Calculated properties

BiAsO3 in P21/c by r2SCAN+D4 => min. optical phonon freq. (Γ point) 39 cm-1, highest optical phonon frequency for q → 0 including the nonanalytic term 762 cm-1, minimum principal static dielectric constant εs,min 11.33
BiCs3Te3 in C2/c, (010) slab by r2SCAN+rVV10 => specific surface energy 0.18 J/m2